Calculated properties

the reactant complex of the gas-phase ligand exchange TiH3Cl + BH3 → TiH4 + BH2Cl, singlet by r2SCAN-D4//ωB97X-D3(BJ) (remark: not checked against measurements) => relative enthalpy ΔH at 298 K (isolated reactants taken as zero) -257.5 kJ mol⁻¹
Al$_{2}$Pt (Fm-3m, cubic), tungsten diffusing by the vacancy mechanism, substitutional on the Al site, paired with V_Al by optB86b-vdW on r2SCAN geometries (remark: not checked against measurements) => vacancy–solute binding energy, positive for attraction 0.01 eV